Calculated properties

Pb2Hg4Se3S3 [P1], +3% biaxial strain in the (001) plane, other dimensions held by evGW0@r2SCAN -> theoretical smallest direct gap 2.110 eV
BrH₃Si [Cmc2₁], under 2 GPa by rVV10 (remark: without LO-TO splitting) -> highest-frequency Γ mode without LO–TO splitting 2265 cm⁻¹
CuPt-type AlInP₂, ε_[0001] = +2%, uniaxial by r²SCAN -> volume 23.2 Å^3/atom
ScInN2 [Pmma] by PBEsol -> electron effective mass 0.24 m₀